Calculated properties

## K4Pd2Te3Se in Cm, No. 8
DFT (PBEsol) results
remark: doubtful
one-third of the trace of the high-frequency dielectric tensor: 7.831
directionally averaged long-wavelength refractive index: 2.798

## SrPtP2 in P2/m, No. 10
PET-OMAD-S (machine-learned potential) results
remark: without LO-TO splitting
highest phonon wavenumber at q = 0 (without LO–TO splitting): 409 cm⁻¹

## CaMg3P2N6 in P1, No. 1
DFT (LDA) results
remark: doubtful: it includes the strain energy of another functional's geometry
ΔEf: -1.48 eV per atom

## Sc2PN in R-3m, No. 166
N12 results
(ρλ)_ab: 20.10 10⁻¹⁶ Ω m²
c-axis resistivity scaling figure of merit (ρ0λ): 38.06 10⁻¹⁶ Ω m²

## Rb3BAs2 in C2/c, No. 15, at 1.5 GPa
r2SCAN+rVV10 results
computed band gap: 1.93 eV

## CdHgZnTe3 in P3m1, No. 156
DFT (PBEsol) results
lowest optical phonon frequency at Γ (imaginary shown as negative): 21.74 cm⁻¹

## YCuBC in P4/nmm, No. 129
DFT (PBEsol) results
atomic volume: 12.2 Å3/atom

## HfSn2O6 in P-31m, No. 162, ε_[0001] = +2.4%, uniaxial
DFT (PBEsol) results
remark: without LO-TO splitting
highest phonon wavenumber at q = 0 (without LO–TO splitting): 697 cm⁻¹

## RbIrF6 in R-3m, No. 166
LAK results
remark: doubtful: it includes the strain energy of another functional's geometry
ΔEf: -2.24 eV per atom

## Ta5VC3 in P3m1
DFT (PBEsol) results
C33: 505.4 GPa
C44: 124.1 GPa
νH: 0.268
longitudinal wave speed cL in a polycrystal: 5.723 km s⁻¹
S-wave velocity of the polycrystalline material: 3.223 km s⁻¹
Debye temperature derived from elastic moduli: 452.3 K

## NbRuNiCu in Pmmm, No. 47
SCAN results
atomic volume: 13.1 Å3/atom

## Cu6ZnGa in P-6m2, No. 187
DFT (r2SCAN) results
ΔEf: -0.09 eV per atom

## Zn2Mg2SeTe3 in R3m, No. 160
hybrid DFT (HSE06) results
computed band gap: 2.41 eV

## CaSr3S4 in P4/mmm, No. 123, (100) plane strained biaxially by +3%, remaining dimensions unchanged
r2SCAN+D3(BJ)-ATM results
energy difference ΔE with respect to the unstrained lattice: 18.54 meV/atom
mean in-plane stress σ∥ (positive = tensile): 3.536 GPa

## α-SnS, (001) plane strained biaxially by -2.25%, remaining dimensions unchanged
CAM-B3LYP results
computed smallest direct gap: 4.045 eV
experiment: unstrained SnS (orthorhombic, Pnma): smallest direct gap 1.3 eV

## Rb2ZrF4Cl2 in C2/m, No. 12, in the Rb2TiF4Cl2 lattice
r2SCAN+D3(BJ) results
computed smallest direct gap: 5.626 eV